Simulation summary

Q: What does MACE-MPA-0+D3(BJ) (machine-learned potential) give for orthorhombic CN (Pnnm)?
A: The lowest optical phonon at the zone centre (negative if imaginary) is 285.3 cm⁻¹.

Q: What does HSE06 hybrid DFT give for InCu (P63/mmc)?
A: The lowest optical phonon at the zone centre (negative if imaginary) is 91.85 cm⁻¹.

Task: estimate the PET-MAD-S 1.6 (machine-learned potential) result for tetragonal ordered Hf₀.₅Ti₀.₅Au (P4mm) (ε_biax = -0.75% in the (001) plane).
Answer: lowest optical phonon at the zone centre (negative if imaginary) 98.70 cm⁻¹

Task: estimate the HSE06 hybrid DFT result for orthorhombic BaSc₂Zn₂ (Cmmm).
Answer: lowest optical phonon at the zone centre (negative if imaginary) -46.17 cm⁻¹

Task: estimate the r2SCAN meta-GGA result for CuAl2AsS2 (I-4m2).
Answer: lowest optical phonon at the zone centre (negative if imaginary) 80.42 cm⁻¹

Q: What does r2SCAN meta-GGA give for triclinic SnPbAuI₇ (P1)?
A: The lowest optical phonon at the zone centre (negative if imaginary) is 18.83 cm⁻¹.

Task: estimate the r2SCAN meta-GGA result for In3GaAlN5 (Cm).
Answer: lowest optical phonon at the zone centre (negative if imaginary) 86.08 cm⁻¹

Task: estimate the HSE06 hybrid DFT result for SrRuIrS6 (P312).
Answer: lowest optical phonon at the zone centre (negative if imaginary) -74.45 cm⁻¹

Q: What does DFT (PBEsol) give for Au3In (Pmmn) (-1% uniaxial strain along [001])?
A: The lowest optical phonon at the zone centre (negative if imaginary) is 48.07 cm⁻¹.

Task: estimate the r2SCAN+rVV10 result for trigonal ordered ZrS₁.₅Te₀.₅ (P3m1) (ε_biax = +0.5% in the (0001) plane).
Answer: lowest optical phonon at the zone centre (negative if imaginary) 26.17 cm⁻¹

Task: estimate the MACE-MPA-0 (machine-learned potential) result for MnCoTe (F-43m).
Answer: lowest optical phonon at the zone centre (negative if imaginary) 170.9 cm⁻¹

Q: What does DFT (PBEsol) give for monoclinic WInO₄ (P2₁/c) (under uniaxial strain of -3.6% in the [100] direction, other dimensions fixed)?
A: The lowest optical phonon at the zone centre (negative if imaginary) is 84.72 cm⁻¹.

Q: What does DFT-LDA give for cubic Ca₃AlO (Pm3̄m)?
A: The lowest optical phonon at the zone centre (negative if imaginary) is 146.2 cm⁻¹.

Task: estimate the PET-OMAD-S (machine-learned potential) result for orthorhombic Sn₂CSi₅ (Cmm2).
Answer: lowest optical phonon at the zone centre (negative if imaginary) 77.38 cm⁻¹

Q: What does DFT (PBEsol) give for Sr2Ag2AsPO8 (Amm2) (-2% uniaxial strain along [010])?
A: The lowest optical phonon at the zone centre (negative if imaginary) is 35.11 cm⁻¹, the mean electronic relative permittivity is 3.698 and the long-wavelength refractive index (mean over directions) is 1.923.

Task: estimate the PET-OMat-S (machine-learned potential) result for hexagonal VRuNi (P6̄m2).
Answer: lowest optical phonon at the zone centre (negative if imaginary) -61.03 cm⁻¹

Q: What does r2SCAN meta-GGA give for tetragonal CaIrSn (P4/nmm) (+3% equibiaxial strain in (001), other strain components zero)?
A: The lowest optical phonon at the zone centre (negative if imaginary) is 77.08 cm⁻¹.

Q: What does r2SCAN meta-GGA give for rhombohedral cadmium hafnate (R3̄) (ε_biax = +1.6% in the (101̄0) plane)?
A: The lowest optical phonon at the zone centre (negative if imaginary) is 100.2 cm⁻¹.

Task: estimate the MACE-MPA-0 (machine-learned potential) result for tetragonal MgTa₂Ti (P4/mmm).
Answer: lowest optical phonon at the zone centre (negative if imaginary) 64.48 cm⁻¹

Q: What does PET-MAD-S 1.6 (machine-learned potential) give for trigonal NaSnIrH₆ (P3m1)?
A: The lowest optical phonon at the zone centre (negative if imaginary) is -65.72 cm⁻¹.

Q: What does HSE06 hybrid DFT give for orthorhombic Si₂Ge₃C (Imm2) (+1% equibiaxial strain in (001), other strain components zero)?
A: The lowest optical phonon at the zone centre (negative if imaginary) is 108.5 cm⁻¹.

Q: What does DFT (PBEsol) give for tetragonal Pd₅SnAs (P4/mmm)?
A: The lowest optical phonon at the zone centre (negative if imaginary) is 89.48 cm⁻¹, the resistivity from phonons at 300 K (in the basal plane) is 20.04 μΩ cm, the resistivity from phonons at 300 K (along c) is 16.79 μΩ cm, the electron-phonon coupling constant λ is 0.304 and the electrons' mean free path at 300 K is 8.834 nm.

Q: What does HSE06 hybrid DFT give for tetragonal TiZn₂Ga (P4/mmm) (fixed VZn₂Ga cell)?
A: The lowest optical phonon at the zone centre (negative if imaginary) is 162.7 cm⁻¹.

Q: What does r2SCAN meta-GGA give for tetragonal BaScTe₂F (P4/mmm)?
A: The lowest optical phonon at the zone centre (negative if imaginary) is 50.56 cm⁻¹ and the lattice thermal conductivity along the c axis at 300 K is 7.139 W/(m K).

Task: estimate the r2SCAN meta-GGA result for rhombohedral ordered In₀.₅Al₀.₅P₀.₇₅As₀.₂₅ (R3m) (ε_biax = +1.5% in the (0001) plane).
Answer: lowest optical phonon at the zone centre (negative if imaginary) 43.34 cm⁻¹

Q: What does DFT (PBEsol) give for trigonal TaTi₅C₃ (P31m)?
A: The lowest optical phonon at the zone centre (negative if imaginary) is 172.3 cm⁻¹.

Q: What does EAM (force field) give for orthorhombic MoAg₃ (Pmmm) (remark: doubtful: it relaxed to a cell whose proportions differ from the given one's by over 8%)?
A: The lowest optical phonon at the zone centre (negative if imaginary) is 62.64 cm⁻¹.

Task: estimate the HSEsol result for hexagonal ScPd₂Zn₃ (P6/mmm).
Answer: lowest optical phonon at the zone centre (negative if imaginary) 35.86 cm⁻¹

Task: estimate the DFT (PBEsol) result for cubic TiRh₇ (Fm3̄m) (+3% equibiaxial strain in (001), other strain components zero).
Answer: lowest optical phonon at the zone centre (negative if imaginary) 104.4 cm⁻¹

Q: What does r2SCAN meta-GGA give for NaCl-type barium monoxide (ε_biax = -2.4% in the (001) plane)?
A: The lowest optical phonon at the zone centre (negative if imaginary) is -62.69 cm⁻¹, the mean electronic relative permittivity is 3.901, the long-wavelength refractive index (mean over directions) is 1.975 and the birefringence (extraordinary less ordinary index) is -0.028.
In the lab, unstrained BaO (Fm-3m) shows an electronic permittivity of 4 (298 K). In the lab, unstrained BaO (rock-salt, Fm-3m) shows a refractive index of 1.98 (at 589 nm).

Task: estimate the r2SCAN meta-GGA result for trigonal K₃ClI₂ (P3̄m1).
Answer: lowest optical phonon at the zone centre (negative if imaginary) 45.81 cm⁻¹

Task: estimate the r2SCAN meta-GGA result for Nb2W5 (R-3m) (+0.5% biaxial strain in the (0001) plane).
Answer: lowest optical phonon at the zone centre (negative if imaginary) 142.0 cm⁻¹